1. amorphous SiO2 with 4.1 OH per nm², C atom (in C6H15O3Si; bonded to 3 H and C; one of 3 alike) of the adsorbed product of the step O-H* + Si(OEt)4 → O-Si(OEt)3* + EtOH, coverage 0.69 per nm²: PBEsol ΔSCF on r2SCAN+rVV10 geometries (remark: its lab check passed, but had no case like this; one small patch, and a learned potential made the glass; the surface is metastable, as it has a lower form; the product may have lower forms) binding energy E_b of the carbon 1s level with respect to the vacuum level of the surface without adsorbates (calibrated to one measured line) 290.27 eV
2. pristine ruthenium (0001) substrate, C atom (in C2H6N; bonded to 3 H and N; one of 4 alike) of the adsorbed product of the step Ti(NMe2)3* → Ti(NMe2)2* + NMe2* (earlier: Ti(NMe2)4 dissociates at its bond to NMe2), adsorbed at a surface density of 0.99 × 10¹⁴ per cm²: PBEsol ΔSCF on r2SCAN+rVV10 geometries (remark: its lab check passed, but had no case like this; the product may have lower forms) C 1s binding energy (referenced to the Fermi level, calibrated to one measured line) 285.30 eV